Calculated properties

reaction Mo(CH2CHCH2)* + H* → Mo* + CH3CHCH2* on Mo(110) by optB88-vdW//rev-vdW-DF2 (remark: the same calculation in rev-vdW-DF2 missed its lab check) -> barrier height from the separately adsorbed reactants 1.17 eV
reaction of adsorbed Al(CH3) with adsorbed H to form adsorbed Al and adsorbed CH4 on Ru(0001) by optB88-vdW//rev-vdW-DF2 (remark: the same calculation in rev-vdW-DF2 missed its lab check) -> barrier height from the separately adsorbed reactants 1.78 eV
RhF6 + Si → RhF5 + SiF reaction with all species adsorbed on Rh(111) by rev-vdW-DF2 (remark: this method missed its lab check; the top lies below the separated reactants or products) -> barrier height from the separately adsorbed reactants -0.05 eV
reaction Ni(CH2CHCH2)(Cp)* + H* → Ni(Cp)* + CH3CHCH2* on Ni/Si-terminated NiSi(111) by rev-vdW-DF2 (remark: this method missed its lab check; the barrier may be far too high, as the path may not begin at the reactant's lowest pose; only an estimate, as no saddle converged) -> barrier height from the separately adsorbed reactants 1.36 eV
reaction MoCl5* + SiCl3* → MoCl4* + SiCl4* on the Si-terminated tetragonal MoSi2(112) surface by optB88-vdW//rev-vdW-DF2 (remark: the same calculation in rev-vdW-DF2 missed its lab check; a lower path, on which other bonds change too, may exist; further bonds break past the saddle) -> barrier height from the separately adsorbed reactants 1.41 eV
surface reaction H2O(ads) + O(ads) → 2 OH(ads) on Si-terminated NbSi2(10-12) by r2SCAN+rVV10//rev-vdW-DF2 (remark: the same calculation in rev-vdW-DF2 missed its lab check; the surface itself rearranges) -> barrier height from the separately adsorbed reactants 0.17 eV
elementary step WF* + H* → W* + HF* on tetragonal WSi2(112) with Si termination by optB88-vdW//rev-vdW-DF2 (remark: the same calculation in rev-vdW-DF2 missed its lab check; a much lower path may exist) -> barrier height from the separately adsorbed reactants 3.24 eV
the reaction CH3CH(CH)NC(CH3)NCH(CH3)CH3* + O* → CH3CH(CH)NC(CH3)NCH(CH2)CH3* + OH* on Co(0001) by r2SCAN+rVV10//rev-vdW-DF2 (remark: the same calculation in rev-vdW-DF2 missed its lab check; its magnetic state may differ from rev-vdW-DF2's) -> barrier height from the separately adsorbed reactants 1.13 eV
CHCHCHCHCHO + O → CHCHCHCCHO + OH reaction with all species adsorbed on Ir(111) by optB88-vdW//rev-vdW-DF2 (remark: the same calculation in rev-vdW-DF2 missed its lab check) -> barrier height from the separately adsorbed reactants 1.21 eV
reaction Ni(EtCp)* + H* → Ni* + EtCpH* on Ni(111), EtCpH: 1-ethylcyclopentadiene by r2SCAN+rVV10//rev-vdW-DF2 (remark: the same calculation in rev-vdW-DF2 missed its lab check; only an estimate, as no saddle converged) -> barrier height from the separately adsorbed reactants 1.47 eV
the reaction NH3* + F* → NH2* + HF* on Al-terminated Al3Ta(110) by rev-vdW-DF2 (remark: this method missed its lab check; a lower minimum lies just before the saddle) -> barrier height from the separately adsorbed reactants 1.40 eV
reaction WH2Cp2* + H* → WHCp2* + H2* on W(110) by rev-vdW-DF2 (remark: this method missed its lab check; the barrier may be far too high, as the path may not begin at the reactant's lowest pose) -> barrier height from the separately adsorbed reactants 5.50 eV
NH3 + I → NH2 + HI reaction with all species adsorbed on Cu(111) by r2SCAN+rVV10//rev-vdW-DF2 (remark: the same calculation in rev-vdW-DF2 missed its lab check; only an estimate, as no saddle converged) -> barrier height from the separately adsorbed reactants 2.33 eV
step in which adsorbed Al(C2H5)3Cl and adsorbed RuCl(CO)3 react to give adsorbed Al(C2H5)2Cl and adsorbed Ru(C2H5)Cl(CO)3 on Al-terminated RuAl(100) by rev-vdW-DF2 (remark: this method missed its lab check; a pose with a barely broken bond is lower; the barrier may be too low, as DFT didn't follow the whole path; the barrier may be far too high, as the path may not begin at the reactant's lowest pose; an earlier saddle may be higher) -> barrier height from the separately adsorbed reactants 2.29 eV
reaction Cu(hfac)(cod)* + H* → Cu(cod)* + Hhfac* on Al-terminated θ-CuAl2(001), Hhfac: hexafluoroacetylacetone (enol), cod: 1,5-cyclooctadiene, hfac: hexafluoroacetylacetonate by rev-vdW-DF2 (remark: this method missed its lab check; a bond is so stretched that an adsorbate may be little more than its pieces; the barrier may be far too high, as the path may not begin at the reactant's lowest pose; only an estimate, as no saddle converged) -> barrier height from the separately adsorbed reactants 0.75 eV
surface reaction Ta(NH2)Cl5(ads) + H(ads) → Ta(NH2)Cl4(ads) + HCl(ads) on N-terminated ε-TaN(10-11) by optB88-vdW//rev-vdW-DF2 (remark: the same calculation in rev-vdW-DF2 missed its lab check; only an estimate, as no saddle converged; a reactant or product has no intact minimum) -> barrier height from the separately adsorbed reactants 3.58 eV